CuPtAl2 intermetallic [Cmmm], using the IrPtAl2 cell parameters
functional: N12
computed E_g: 0.00 eV

hafnium aluminum nitride Hf2AlN [Immm]
functional: r2SCAN+SOC
computed E_g: 0.00 eV

Mg2Sc6BO [Fm-3m]
functional: HSE06 hybrid DFT
computed E_g: 0.00 eV

vanadium tungsten boride V2WB6 [R-3m]
functional: HSE06 hybrid DFT
computed E_g: 0.00 eV